DFT results

At the HSE06 ΔSCF on r2SCAN geometries level, As on N's site next to Li on Ga's site in wurtzite GaN [P63mc] (charge -2, atom: Li with 4 N at 2.00 to 2.59 Å, 1 As at 2.26 Å and 3 Ga at 2.73 Å, part of the defect) (remark: such values missed their lab check, which had only other elements) shows a ΔE_B(Li 1s) relative to Li_Ga (q = -2) of 0.17 eV.
At the PBEsol ΔSCF on r2SCAN geometries level, a complex of Mg substituting for Si and a Li interstitial defect in alpha-quartz SiO2 [P3221] (charge -1, atom: Li with 4 O at 1.86 to 2.06 Å, part of the defect) (remark: such values missed their lab check, which had only other elements) shows a Li 1s BE shift referenced to the Li_i defect with charge +1 of -2.95 eV.